1. TiTa₂(110) (space group I4/mmm), thickness t = 11.6 Å: HSE06 (remark: doubtful: it includes the strain energy of another functional's geometry) specific surface energy 2.32 J/m^2
2. TiBi₂ (space group Fddd): r²SCAN+D3(BJ)-ATM mean atomic volume 23.9 Å3/atom